Computed values

Si2CN4 [#41], tungsten substitutional on silicon / DFT-r2SCAN / Bader charge on W for defect charge state q = +2 2.66 e / Bader charge on W for defect charge state q = +1 2.40 e / Bader charge on W for defect charge state q = 0 2.12 e / Bader charge on W for defect charge state q = -2 2.00 e / Bader charge on W for defect charge state q = -3 1.54 e / Bader charge on W for defect charge state q = -4 1.26 e